formula, space group, system, functional, remark, result
the reaction CH2CHCCH2O* + O* → CHCHCCH2O* + OH* on Ru(10-15), -, -, harmonic transition-state theory on RPBE//rev-vdW-DF2, -, "log10 of the forward rate constant in s⁻¹ (200 °C, per site at unit coverages) -3.5; log10 of the forward rate constant in s⁻¹ (300 °C, per site at unit coverages) -0.6; log10 of the forward rate constant in s⁻¹ (400 °C, per site at unit coverages) 1.4; log10 of the backward rate constant in s⁻¹ (300 °C, per site at unit coverages) -0.5"
amorphous HfO2 with 6.7 OH per 100 Å² of surface, -, "reaction [C4H9S]* + Hf(NEtMe)4 → NEtMe* + [C4H9S]Hf(NEtMe)3 (Hf(NEtMe)4 = tetrakis(ethylmethylamido)hafnium) at a full inhibitor layer of butanethiol (bound by BuSH + OH* → C4H9S* + H2O; 3.3 per nm²), less one molecule per cell,, 1.19 nm² cell", optB88-vdW//r²SCAN+rVV10, not checked against measurements; one patch of a glass that a learned potential made, reaction energy (from the separated reactants to the adsorbed products) -0.03 eV
amorphous InGaZnO4 (cooled at 270 K/ps), -, "O atom (neighbours Ga at 1.84 Å (which has 4 O), Zn at 1.97 Å (4 O), In at 2.08 Å (3 O); 2.93 Å from the defect) at an O vacancy holding one H (charge -1; as H on metal; the missing O was bonded to 1 In and 3 Zn; nearest metals In at 1.6 Å, In at 1.8 Å, Zn at 2.0 Å, Zn at 3.6 Å and In at 3.9 Å)", HSE06 on r²SCAN geometries, "such values missed their lab check; a learned potential made the glass; metals trap two of the electrons, and in HSE06 such forms are almost never as stable as charge +1; includes a lasting rearrangement of the glass", quadrupole coupling C_Q of ¹⁷O 5.24 MHz; field-gradient asymmetry η 0.52
interstitial H near the interface of amorphous HfO2 on amorphous In3GaZn2O8, -, "0.6 Å into the amorphous HfO2 from interface 1, bonded to 1 O at charge +1, bonded to 2 Hf + 1 Zn at charge -1", HSE, one site in one model; one charge is only metastable; this method missed its lab check, transition level above valence band of amorphous In3GaZn2O8 (+1/0) 4.88 eV; transition level below conduction band of amorphous In3GaZn2O8 (+1/0) -2.62 eV; transition level above valence band of amorphous HfO2 (+1/0) 5.30 eV; transition level below conduction band of amorphous HfO2 (+1/0) 0.25 eV; transition level above valence band of amorphous In3GaZn2O8 (+1/-1) 3.14 eV; transition level below conduction band of amorphous In3GaZn2O8 (+1/-1) -0.88 eV
bare MgO(100), -, "N atom (bonded to 2 C and Ti) of intact adsorbed Ti(NMe2)4, coverage 0.71 per nm²", r²SCAN ΔSCF on r²SCAN+rVV10 geometries, not checked against measurements, core-level N 1s binding-energy shift (relative to N bonded to 2 C and Ti in gaseous Ti(NMe2)4) -0.76 eV; initial-state part of the N 1s shift (relative to N bonded to 2 C and Ti in gaseous Ti(NMe2)4) 0.11 eV; final-state (screening) part of the N 1s shift (relative to N bonded to 2 C and Ti in gaseous Ti(NMe2)4) -0.87 eV
Langmuir–Hinshelwood step SiF* + H* → HF* + Si* on Si-terminated CoSi2(111), -, -, optB88-vdW//rev-vdW-DF2, the same calculation in rev-vdW-DF2 missed its lab check, activation barrier from the separately adsorbed reactants 2.08 eV
amorphous SiO2 with 4.1 OH per 100 Å² of surface, -, "reaction O-H* + Mo(C6H6)2 → O-Mo(C6H6)(C6H6·H)* at a full inhibitor layer of acetic acid (bound by AcOH + OH* → C2H3O2* + H2O; 3.4 per nm²), less one molecule per cell,, 1.45 nm² cell", optB88-vdW//r²SCAN+rVV10, not checked against measurements; an unconfirmed saddle; one patch of a glass that a learned potential made; the slab has a lower form, activation barrier (from the adsorbed state) 1.59 eV
otherwise H-covered Si(111), -, "reaction SiH3Cl(g) → SiH3* + Cl* (dissociative adsorption) at two neighbouring top atoms (bare Si and bare Si), 1.15 nm² cell", r²SCAN+rVV10, -, length of the new Si-Si bond in the product 2.35 Å; length of the new Cl-Si bond in the product 2.09 Å
La5Pb3P, P6_3/mcm, r2SCAN structure, LAK, "its Fermi surface is small, so slight doping could change this greatly", mean Fermi velocity 2.00 ×10⁵ m/s
ZnO, -, substitutional Si impurity at the O site (SiO), HSE06 + a hydrogenic model with r²SCAN's band mass, the host's gap may be too narrow, transition level above valence band (+2/+1) 2.41 eV; transition level below conduction band (+2/+1) 0.13 eV; transition level above valence band (+1/0) 2.51 eV; transition level below conduction band (+1/0) 0.03 eV
polar orthorhombic (Pca21) ZrO2 with Zn on 3.12% of the cation sites and compensating vacancies on 1.56% of the O sites, -, "stress-free, one quasi-random Zr31ZnO63 cell, single domain, axis 1 the long one and 3 along the polarization as counted from fluorite", LDA, not checked against measurements, elastic constant C11 374 GPa; elastic constant C22 376 GPa; elastic constant C33 370 GPa; elastic constant C23 130 GPa; elastic constant C13 123 GPa; elastic constant C12 154 GPa
"free-standing ZrO2 slab (parent phase: monoclinic P21/c, orientation: (-101), cation layers: 8)", -, "at +1.5% biaxial strain, bare", r²SCAN+rVV10, not checked against measurements, "surface energy (mean of both faces, relative to the equally strained crystal) 1.57 J/m2; energy relative to the bulk monoclinic (P21/c) phase without strain 464.3 meV per cation; energy of the equally strained crystal that it was cut from relative to the bulk monoclinic (P21/c) phase without strain 17.3 meV per cation; magnitude of the difference between its faces' vacuum levels 0.00 eV"
Mo(110) surface with a 1/2 ML (2×1) oxygen overlayer in threefold sites, -, "surface O atom (bonded to 3 Mo, and to Hf of the adsorbate; 0.2 Å above the adsorbate-free surface's top heavy atom; one of 2 alike) beside reacted HfCp(NMe2)3 (split into C9H17HfN2 (on Mo and O) and C2H6N (on Mo)), coverage 0.89 per nm²", r²SCAN ΔSCF on r²SCAN+rVV10 geometries, "its lab check passed, but had no case like this; other products may be lower", "core-level O 1s binding energy (from the Fermi level, calibrated to one measured line) 530.71 eV"
WSi2, I4/mmm, substitutional Ge impurity at the W site (GeW), RPBE, not checked against measurements, "formation energy relative to that of Ge's most stable site (extreme W-rich limit, where a native defect costs no energy) 7.82 eV; formation energy relative to that of Ge's most stable site (extreme Si-rich limit, where a native defect costs no energy) 0.53 eV; formation energy relative to that of Ge's most stable site (chemical potentials midway between their two extremes) 4.17 eV"
Cu, Fm-3m, "exchange of a solute Co atom with a neighboring Cu vacancy, 2.53 Å jump with fractional vector 0, 0.5, 0.5", RPBE, not checked against measurements; the saddle point is unconfirmed, energy barrier 0.73 eV
amorphous Al2O3 with 7.2 OH per 100 Å² of surface, -, "reaction O-H* + SiHCl3 → O-SiHCl2* + HCl, 1.11 nm² cell, gas at 10 Pa", transition-state theory on ωB97M-V//r²SCAN+rVV10, not checked against measurements; one patch of a glass that a learned potential made; other bonds change too; the slab has a lower form, Arrhenius activation energy of desorption of the gaseous product (250 °C) 0.36 eV; log10 of the rate constant of desorption of the gaseous product in s⁻¹ (250 °C) 11.3
"AlCl3/β-Si3N4(0001) adsorption system, bare surface", -, "coverage 0.67 per nm², intact", r²SCAN+rVV10, "the surface is metastable, as it has a lower form; at best metastable, as a reacted form is lower in r2SCAN+rVV10", shortest bond from adsorbate Cl to surface Si 2.17 Å; shortest bond from adsorbate Al to surface N 1.79 Å; largest change in Al-Cl bond length on adsorption 0.293 Å
Hf0.25Zr0.75O2 in the antipolar orthorhombic Pbca structure with a non-compensated O vacancy content of 1.56% (per O site), -, "stress-free, one quasi-random Zr24Hf8O63 cell", LDA, not checked against measurements, shortest edge of the pseudocubic cell 4.978 Å; middle edge of the pseudocubic cell 5.013 Å; longest edge of the pseudocubic cell 5.203 Å
amorphous In-Ga-Zn oxide (In:Ga:Zn = 3:2:1), -, "O atom (bonded to 2 In and 1 Ga; 2.14 Å from the defect) at an O vacancy (charge 0; the missing O was bonded to 3 In and 1 Ga; nearest metals Ga at 1.4 Å, In at 1.8 Å, In at 2.3 Å, In at 2.9 Å and Ga at 3.7 Å)", HSE06 on r²SCAN geometries, such values missed their lab check; a learned potential made the glass; the structure isn't a minimum in HSE06, quadrupole coupling C_Q of ¹⁷O 6.06 MHz
gaseous TeHI, -, name: hydridoiodotellurium, ωB97M-V//ωB97X-D3(BJ), -, Te 5p share of the orbital emptied by vertical ionization 75 %; I 5p share of the orbital emptied by vertical ionization 25 %; root-mean-square radius of the orbital emptied by vertical ionization 1.9 Å
amorphous In-Ga-Zn oxide (In:Ga:Zn = 5:1:6), -, "Zn atom (neighbours O at 1.87, 1.89 and 1.99 Å; nearest metal Zn at 2.66 Å; 2.62 Å from the defect) at an O vacancy (charge +2; the missing O was bonded to 2 In and 2 Zn; nearest metals In at 2.5 Å, Zn at 2.6 Å, Zn at 2.6 Å, Zn at 2.6 Å and In at 2.7 Å)", r²SCAN ΔSCF, "not checked against measurements; a learned potential made the glass; without the cell's charged background, about 0.2 eV higher per unit of positive charge", core-level Zn 2p binding-energy shift (relative to its element's mean in the defect-free film) 0.90 eV
gaseous TaF2Cl2, -, name: dichlorodifluorotantalum, r²SCAN-D4//ωB97X-D3(BJ), not checked against measurements, vertical ionization energy 8.12 eV; adiabatic ionization energy 7.26 eV; vertical electron affinity 0.79 eV; adiabatic electron affinity 1.80 eV; anion vertical detachment energy 2.56 eV
"In-Ga-Zn oxide (amorphous, 5:1:3 metal atomic ratio)", -, "O atom (bonded to 3 In and 1 Zn; 3.70 Å from the defect) at interstitial H (charge +1; as a hydroxyl; nearest metals In at 2.5 Å, In at 2.5 Å, In at 3.0 Å, In at 3.0 Å and In at 3.0 Å)", r²SCAN, "not checked against measurements; a learned potential made the glass; without the cell's charged background, about 0.2 eV higher per unit of positive charge; with the core hole its sign may differ", initial-state O 1s binding-energy shift (relative to its element's mean in the defect-free film) 0.16 eV; initial-state O 1s binding-energy shift (relative to the same atom without the defect) -0.03 eV
HfSiO4, I41/amd, "vacancy of O, charge +2", r²SCAN, -, Bader charge of Si (one atom 5.2 Å from the defect's centre) 3.19 e
the gas-phase dissociation SnMe3(NSi2H6) → SnMe2(NSi2H6) + CH3, -, -, PBE0-D3(BJ)//ωB97X-D3(BJ), not checked against measurements, bond dissociation energy at 0 K 2.87 eV
CH2CO* + O* -> CHCO* + OH* on Co (0001), -, -, r²SCAN+rVV10//rev-vdW-DF2, the same calculation in rev-vdW-DF2 missed its lab check, activation barrier from the separately adsorbed reactants 0.97 eV
4-layer stack of InSe in AbbA CaaC AccA CbbC stacking, -, "sites lettered from the bottom, anions in capitals", rev-vdW-DF2, not checked against measurements, spacing between the facing atomic planes of layers 1 and 2 (from the bottom) 3.006 Å; spacing between the facing atomic planes of layers 2 and 3 (from the bottom) 3.075 Å; spacing between the facing atomic planes of layers 3 and 4 (from the bottom) 3.006 Å
*CF2 → *CF + *F over Ir(111), -, -, RPBE//rev-vdW-DF2, -, activation barrier from the adsorbed reactant 0.40 eV
polar orthorhombic (Pca21) Hf0.5Zr0.5O2 with Lu on 6.25% of the cation sites and compensating vacancies on 1.56% of the O sites, -, "(111) film at +2% biaxial strain, one quasi-random Hf15Zr15Lu2O63 cell", r²SCAN+rVV10, -, volume per cation site 34.50 Å³; mean polar displacement of the anions from their fluorite sites 0.250 Å; mean in-plane stress (positive if tensile) 6.4 GPa
SiH3OCH(CH2N(CH3)2)(CH3) adsorbate on Ni–Si-terminated NiSi(111), -, -, r²SCAN+rVV10//rev-vdW-DF2, "the same calculation in rev-vdW-DF2 missed its lab check on binding energies; some starts fell apart, so it may be short-lived", harmonic free energy of adsorption at 10 Pa (200 °C) 0.11 eV; harmonic free energy of adsorption at 10 Pa (300 °C) 0.39 eV; harmonic free energy of adsorption at 10 Pa (400 °C) 0.67 eV
otherwise H-terminated GaN(0001), -, "reaction CH3* + H* → CH4(g) (recombinative desorption) at two neighbouring top atoms (Sc-CH3 and Ga-H), H on three top atoms in four, 1.05 nm² cell", RPBE//r²SCAN+rVV10, not checked against measurements, reaction energy (to the separated products) 0.16 eV
tetragonal Hf0.5Zr0.5O2 (P42/nmc) whose cation sites are 12.5% Gd and 6.25% Ce and whose O sites are 3.12% vacant for charge compensation, -, "stress-free, one quasi-random Hf13Zr13Gd4Ce2O62 cell", GGA-PBEsol, "not checked against measurements; the tetragonal cell is distorted, and is tetragonal only on average; nearer to cubic than to tetragonal", shortest edge of the pseudocubic cell 5.135 Å; middle edge of the pseudocubic cell 5.147 Å; longest edge of the pseudocubic cell 5.151 Å